When Sn(101) with an In(101) overlayer is calculated with r²SCAN+rVV10, the work of separation is 1.05 J/m², the shortest distance across is 2.96 Å and the contact potential is -0.140 eV. When C2/m As2Te3(001) on P-3m1 CaMg2As2(0001) is calculated with r²SCAN+rVV10, the work of separation is 0.515 J/m², the shortest distance across is 2.58 Å and the interface dipole is 0.659 eV. When Si(100) with a CuAlS₂(110) overlayer, coincidence cell 4 is calculated with r²SCAN+rVV10, the work of separation is 1.27 J/m², the shortest distance across is 2.21 Å and the interface dipole is 0.0303 eV. When Ru₂Si(010) with a Hf₃Te₂(001) overlayer is calculated with r²SCAN+rVV10, the work of separation is 1.04 J/m², the shortest distance across is 2.65 Å and the contact potential is -0.859 eV. When BeS(110) with a Ca₃SiO(100) overlayer is calculated with r²SCAN+rVV10, the work of separation is 0.559 J/m², the shortest distance across is 2.78 Å and the interface dipole is -1.44 eV. We ran r²SCAN+rVV10 on hexagonal MoS₂(0001) with a Pd₃Te₂(110) overlayer (remark: this method failed a lab check: work of separation) and found that its work of separation is 0.427 J/m². We ran r²SCAN+rVV10 on Ba₂SnO₄(001) with a ScPt(110) overlayer (remark: this method failed a lab check: work of separation) and found that its work of separation is 1.02 J/m². We ran r²SCAN+rVV10 on cubic TaN(100) with a Ti₄O₅(001) overlayer and found that its work of separation is 1.78 J/m², its shortest distance across is 2.08 Å and its contact potential is -1.11 eV. When F-43m BN(110) on Ia-3 Sc2O3(110) is calculated with r²SCAN+rVV10, the work of separation is 1.88 J/m², the shortest distance across is 1.49 Å and the interface dipole is 2.69 eV. We ran r²SCAN+rVV10 on IrGe(001) with an YSe(100) overlayer and found that its work of separation is 2.07 J/m², its shortest distance across is 2.78 Å and its contact potential is -2.02 eV. When Sr₂Ta₂O₇(010) with a Mg₃Sb₂(0001) overlayer is calculated with r²SCAN+rVV10, the work of separation is 1.07 J/m², the shortest distance across is 2.01 Å and the interface dipole is 0.353 eV. When F-43m CdS(111)B on R-3c Ga2O3(0001), fit 2 is calculated with r²SCAN+rVV10, the work of separation is 1.02 J/m², the shortest distance across is 2.18 Å and the interface dipole is -1.01 eV.